{"compound": "H-terminated Si(100)-(2×1) with one H per dimer atom", "system": "reaction Si-H* + HfCp(NMe2)3 → Si-Hf(C5H5)(NMe2)2* + HNMe2 (ligand exchange on a hydrogen-ended surface), 1.18 nm² slab cell", "method": "r²SCAN+rVV10", "formed Hf-Si bond length in the final state (FS) [Å]": 2.82}
{"compound": "β-Si3N4(0001) with a mixed termination of Si-H at 6.0 nm⁻² and NH at 6.0 nm⁻²", "system": "reaction Si-H* + HfCl4 → Si-HfCl3* + HCl, lateral cell area: 1.50 nm²", "method": "r²SCAN+rVV10", "final-state (FS) bond length of the new Hf–Si bond [Å]": 2.65}